First-principles data

Cr2FeAl in Pmmm (+1.2% biaxial strain in the (001) plane) was studied in r2SCAN, where its density of states within about 0.2 eV of the Fermi level equals 0.632 states/eV per atom, its mean Fermi velocity equals 2.475 10⁵ m/s, its spin polarisation near the Fermi level equals -63.93 %, its largest spin moment on one atom equals 2.673 μB, its energy relative to the unstrained cell equals 18.18 meV/atom and its mean in-plane stress, positive in tension equals -0.290 GPa.
Within HSE06, PdRh3Ca2 in R-3m is found to have a density of states within about 0.2 eV of the Fermi level of 0.596 states/eV per atom, a shear modulus (Hill average) of 51.68 GPa, a Young's modulus (Hill average) of 136.4 GPa, an elastic constant C11 of 198.6 GPa, an elastic constant C12 of 104.0 GPa and an elastic constant C13 of 83.79 GPa.
Sn2Rh2Ba in I4/mmm was studied in PBEsol, where its density of states within about 0.2 eV of the Fermi level equals 0.457 states/eV per atom, its shear modulus (Hill average) equals 36.02 GPa, its Young's modulus (Hill average) equals 92.74 GPa, its elastic constant C11 equals 122.2 GPa, its elastic constant C12 equals 62.44 GPa and its elastic constant C13 equals 54.26 GPa.
Within r2SCAN, BiCsN in C2/m (under biaxial strain of +2% in the (010) plane, other dimensions fixed) is found to have a density of states within about 0.2 eV of the Fermi level of 0.590 states/eV per atom, an energy relative to the unstrained cell of 2.376 meV/atom and a mean in-plane stress, positive in tension of 0.480 GPa.
Cd3S2Se in Immm (at 1.5 GPa) was studied in LDA, where its density of states within about 0.2 eV of the Fermi level equals 0.197 states/eV per atom.
Within PBEsol, Zn2AgMo in P4/mmm is found to have a density of states within about 0.2 eV of the Fermi level of 0.311 states/eV per atom, a mean Fermi velocity of 7.544 10⁵ m/s, a Drude plasma energy (mean over directions) of 6.008 eV, a Drude plasma energy (in the basal plane) of 6.333 eV, a Drude plasma energy (along c) of 5.300 eV and a resistivity times mean free path, ρλ (mean over directions) of 11.37 10⁻¹⁶ Ω m².
BiPb2Sr in P4/mmm ((110)-plane biaxial strain: -0.8%) was studied in PBEsol, where its density of states within about 0.2 eV of the Fermi level equals 0.566 states/eV per atom, its mean Fermi velocity equals 6.221 10⁵ m/s, its energy relative to the unstrained cell equals 1.002 meV/atom and its mean in-plane stress, positive in tension equals -0.623 GPa.
Cu4S3O in I-42m (under 2.5 GPa pressure) was studied in TPSS, where its density of states within about 0.2 eV of the Fermi level equals 0.419 states/eV per atom.